formula; space group; case; theory; remark; result
Ba2CuPtGe6; Amm2; -; DFT (r2SCAN); -; minimum optical phonon frequency ω_min at the Γ point (imaginary modes negative) 78.32 cm-1
BaAg2Si2; I4/mmm, No. 139; -; SevenNet-l3i5 (machine-learned potential); -; minimum optical phonon frequency ω_min at the Γ point (imaginary modes negative) 52.44 cm-1
Ga3BSb4; P-4m2, No. 115; -; hybrid DFT (HSE06); -; minimum optical phonon frequency ω_min at the Γ point (imaginary modes negative) 51.23 cm-1
Ca2AuCuP2; P-6m2, No. 187; +0.5% biaxial strain in the (10-10) plane; SevenNet-0 (machine-learned potential); -; minimum optical phonon frequency ω_min at the Γ point (imaginary modes negative) 31.53 cm-1
KCoO2; P4/nmm, No. 129; -1% biaxial strain in the (001) plane; PET-OMat-S (machine-learned potential); not the ground state; minimum optical phonon frequency ω_min at the Γ point (imaginary modes negative) 106.2 cm-1
ScInCdAl; Pmmm; -; PET-MAD-S 1.6 (machine-learned potential); -; minimum optical phonon frequency ω_min at the Γ point (imaginary modes negative) 85.84 cm-1
Mg3Pb3Se5Te; P3m1, No. 156; on the lattice of Mg3Cd3Se5Te; PET-OMAD-S (machine-learned potential); -; minimum optical phonon frequency ω_min at the Γ point (imaginary modes negative) -31.55 cm-1
Ir3In; Pm-3m, No. 221; -; PET-MAD-S 1.6 (machine-learned potential); -; minimum optical phonon frequency ω_min at the Γ point (imaginary modes negative) 73.14 cm-1
FeCuB2; Imm2, No. 44; -; DFT (r2SCAN); -; minimum optical phonon frequency ω_min at the Γ point (imaginary modes negative) 140.0 cm-1
SnGe2Si2; Imm2, No. 44; -; PET-MAD-S 1.6 (machine-learned potential); -; minimum optical phonon frequency ω_min at the Γ point (imaginary modes negative) 53.25 cm-1
AlTaO4; F-43m; -; DFT-PBEsol; -; minimum optical phonon frequency ω_min at the Γ point (imaginary modes negative) 48.89 cm-1
PbSi5C6; Pmm2, No. 25; -; PET-OMAD-S (machine-learned potential); -; "minimum optical phonon frequency ω_min at the Γ point (imaginary modes negative) 107.0 cm-1; average lattice thermal conductivity at room temperature 96.02 W/(m K); mean κ_lat of the monoisotopic crystal at room temperature 104.2 W/(m K)"
Co3Ga2Al; P4/mmm, No. 123; -; BEEF-vdW; -; minimum optical phonon frequency ω_min at the Γ point (imaginary modes negative) 128.3 cm-1
HfZr2Cu; P4/mmm, No. 123; +1.6% biaxial strain in the (001) plane, other dimensions held; DFT-PBEsol; -; minimum optical phonon frequency ω_min at the Γ point (imaginary modes negative) 92.00 cm-1
Nb2Pd; Fmmm; +0.5% biaxial strain in the (100) plane; PET-MAD-S 1.6 (machine-learned potential); -; minimum optical phonon frequency ω_min at the Γ point (imaginary modes negative) 71.60 cm-1
HfAuGa; F-43m; -; DFT-PBEsol; -; "minimum optical phonon frequency ω_min at the Γ point (imaginary modes negative) 157.7 cm-1; optical birefringence (extraordinary minus ordinary) 0.000"
Ta2AlC MAX phase; -; -; PET-OMAD-S (machine-learned potential); -; minimum optical phonon frequency ω_min at the Γ point (imaginary modes negative) 60.32 cm-1
In4P2AsSb; R3m; -; DFT (r2SCAN); -; "minimum optical phonon frequency ω_min at the Γ point (imaginary modes negative) 32.39 cm-1; average lattice thermal conductivity at room temperature 13.64 W/(m K); phonon thermal conductivity κ_ph in the plane normal to c at room temperature 15.32 W/(m K); mean κ_lat of the monoisotopic crystal at room temperature 13.69 W/(m K)"
Hf4InAl; P-6m2, No. 187; -; DFT-PBEsol; -; "minimum optical phonon frequency ω_min at the Γ point (imaginary modes negative) 57.24 cm-1; ρ_ab (phonon-limited, 300 K) 70.09 μΩ cm; e-ph resistivity at room temperature (I ∥ c) 37.59 μΩ cm; e-ph coupling constant 0.635; electron mean free path λ (300 K) 2.417 nm"
Fr2GeCl4; I4/mmm, No. 139; -; PET-MAD-S 1.6 (machine-learned potential); -; minimum optical phonon frequency ω_min at the Γ point (imaginary modes negative) -52.95 cm-1
Sn2Si2CGe3; Amm2, No. 38; -4.5% uniaxial strain along [001], other dimensions held; hybrid DFT (HSE06); -; minimum optical phonon frequency ω_min at the Γ point (imaginary modes negative) 45.73 cm-1
CaMgBiI; R-3m, No. 166; -; rVV10; -; minimum optical phonon frequency ω_min at the Γ point (imaginary modes negative) 32.19 cm-1
MgZr2Rh; P4mm, No. 99; -; DFT-PBEsol; -; minimum optical phonon frequency ω_min at the Γ point (imaginary modes negative) 128.1 cm-1
CaMg3O2S2; C2, No. 5; -; DFT-PBEsol; -; "minimum optical phonon frequency ω_min at the Γ point (imaginary modes negative) 139.3 cm-1; relative permittivity ε_r (electronic contribution, averaged over directions) 4.400; direction-averaged n(0) 2.098"
Mo2Rh; Fd-3m, No. 227; -; DFT (r2SCAN); -; minimum optical phonon frequency ω_min at the Γ point (imaginary modes negative) 73.32 cm-1
VPt; P4/mmm, No. 123; +2% biaxial strain in the (001) plane, other dimensions held; MEAM (force field); -; minimum optical phonon frequency ω_min at the Γ point (imaginary modes negative) 326.8 cm-1
La2AuAg3; Pmm2, No. 25; at 4 GPa; hybrid DFT (HSE06); -; minimum optical phonon frequency ω_min at the Γ point (imaginary modes negative) 56.44 cm-1
Zr2PdH2; I4/mmm, No. 139; -; DFT (r2SCAN); -; minimum optical phonon frequency ω_min at the Γ point (imaginary modes negative) 125.8 cm-1
BaLa2ZnTe5; I4/mcm, No. 140; -; DFT (r2SCAN); -; minimum optical phonon frequency ω_min at the Γ point (imaginary modes negative) 34.28 cm-1
BeCd3Se2Te2; Pmm2, No. 25; on the lattice of BeMg3Se2Te2; SevenNet-l3i5 (machine-learned potential); -; minimum optical phonon frequency ω_min at the Γ point (imaginary modes negative) 16.45 cm-1
ZrRuIrAl; F-43m; -; rev-vdW-DF2; -; minimum optical phonon frequency ω_min at the Γ point (imaginary modes negative) 184.2 cm-1
Hg3STe2; Cmc21, No. 36; -; PET-OMAD-S (machine-learned potential); -; "minimum optical phonon frequency ω_min at the Γ point (imaginary modes negative) 15.64 cm-1; average lattice thermal conductivity at room temperature 0.334 W/(m K); mean κ_lat of the monoisotopic crystal at room temperature 0.335 W/(m K)"